{"formula": "triclinic Pb2HfTiSe6", "sg": "P-1", "xc": "PET-MAD-S 1.6 (machine-learned potential)", "Debye temperature derived from elastic moduli [K]": 149.1}
{"formula": "tetragonal ScIn2AlN4", "sg": "I-4", "xc": "DFT (PBEsol)", "Debye temperature derived from elastic moduli [K]": 458.2}
{"formula": "hexagonal Mg2ZnBN3", "sg": "P6_3/mmc", "xc": "DFT (PBEsol)", "Debye temperature derived from elastic moduli [K]": 506.6}
{"formula": "orthorhombic ordered Cs0.75K0.25H", "sg": "Cmmm", "xc": "DFT (PBEsol)", "Debye temperature derived from elastic moduli [K]": 168.9}
{"formula": "cubic YLaPdCu", "sg": "F-43m", "xc": "DFT (PBEsol)", "Debye temperature derived from elastic moduli [K]": 206.2}
{"formula": "orthorhombic HfPd3Au2", "sg": "Cmmm", "xc": "DFT (PBEsol)", "Debye temperature derived from elastic moduli [K]": 289.3}
{"formula": "orthorhombic KAuS", "sg": "Cmcm", "xc": "DFT (r2SCAN)", "Debye temperature derived from elastic moduli [K]": 138.2}
{"formula": "orthorhombic AlP", "sg": "Cmc2_1", "xc": "DFT (r2SCAN)", "Debye temperature derived from elastic moduli [K]": 562.0, "measured": "AlP (F-43m): Debye temperature 687 K (300 K)"}
{"formula": "Zr2PdCu", "sg": "P4/mmm", "xc": "DFT (PBEsol)", "Debye temperature derived from elastic moduli [K]": 233.1}
{"formula": "monoclinic KLiCdO2", "sg": "C2/m", "xc": "DFT (PBEsol)", "Debye temperature derived from elastic moduli [K]": 295.2}
{"formula": "rhombohedral Al6TeO12", "sg": "R-3", "xc": "DFT (r2SCAN)", "Debye temperature derived from elastic moduli [K]": 820.2}
{"formula": "monoclinic Ca2ZrTiO6", "sg": "C2/m", "xc": "DFT (PBEsol)", "Debye temperature derived from elastic moduli [K]": 665.3}
{"formula": "rhombohedral ZnIn2SnO6", "sg": "R3", "xc": "PBEsol+D3", "Debye temperature derived from elastic moduli [K]": 430.1}
{"formula": "orthorhombic ordered Rb0.5Li0.5Br", "sg": "Immm", "xc": "vdW-DF2", "Debye temperature derived from elastic moduli [K]": 154.2}
{"formula": "TaPt3", "sg": "Pm-3m", "xc": "DFT (PBEsol)", "Debye temperature derived from elastic moduli [K]": 268.1}
{"formula": "tetragonal Rb2Mg2SbBi", "sg": "P4mm", "xc": "DFT (PBEsol)", "Debye temperature derived from elastic moduli [K]": 174.7}
{"formula": "rhombohedral Sr2AsCl", "sg": "R-3m", "xc": "vdW-DF2", "Debye temperature derived from elastic moduli [K]": 226.1}
{"formula": "tetragonal RuAuZn2", "sg": "P4/mmm", "xc": "DFT (PBEsol)", "Debye temperature derived from elastic moduli [K]": 333.9}
{"formula": "orthorhombic Al4GaN4As", "sg": "Imm2", "xc": "PET-MAD-S 1.6 (machine-learned potential)", "Debye temperature derived from elastic moduli [K]": 640.3}
{"formula": "tetragonal SrAl2S4", "sg": "I422", "xc": "DFT (r2SCAN)", "Debye temperature derived from elastic moduli [K]": 352.7}
{"formula": "In2PAs", "sg": "P21/m", "xc": "PET-OMAD-S (machine-learned potential)", "Debye temperature derived from elastic moduli [K]": 236.4}
{"formula": "hexagonal LaTlSSe", "sg": "P-6m2", "xc": "DFT (PBEsol)", "Debye temperature derived from elastic moduli [K]": 187.9}
{"formula": "monoclinic K2NaLiZn2O4", "sg": "Cm", "xc": "DFT (PBEsol)", "Debye temperature derived from elastic moduli [K]": 357.8}
{"formula": "hexagonal SrPdTe", "sg": "P-6m2", "xc": "DFT (PBEsol)", "Debye temperature derived from elastic moduli [K]": 221.5}
{"formula": "orthorhombic ordered Sn0.125Si0.875", "sg": "Cmm2", "xc": "PET-OMAD-S (machine-learned potential)", "Debye temperature derived from elastic moduli [K]": 400.6}
{"formula": "orthorhombic V5Ge", "sg": "Cmmm", "xc": "DFT (PBEsol)", "Debye temperature derived from elastic moduli [K]": 448.1}
{"formula": "tetragonal Na2BaSrAs2", "sg": "P-4m2", "xc": "HISS", "Debye temperature derived from elastic moduli [K]": 211.0}
{"formula": "Mg2Cd3HgS6", "sg": "P3m1", "xc": "DFT (PBEsol)", "Debye temperature derived from elastic moduli [K]": 228.3}
{"formula": "orthorhombic La2Ti4PdRh3", "sg": "Amm2", "xc": "PET-MAD-S 1.6 (machine-learned potential)", "Debye temperature derived from elastic moduli [K]": 243.0}
{"formula": "monoclinic La2Al2Se3S", "sg": "Pm", "xc": "DFT (PBEsol)", "Debye temperature derived from elastic moduli [K]": 320.7}
{"formula": "Ba4TeO3", "sg": "Pm-3m", "xc": "PET-OMAD-S (machine-learned potential)", "Debye temperature derived from elastic moduli [K]": 252.8}
{"formula": "rhombohedral BaIrGa2", "sg": "R-3m", "xc": "DFT (PBEsol)", "Debye temperature derived from elastic moduli [K]": 220.8}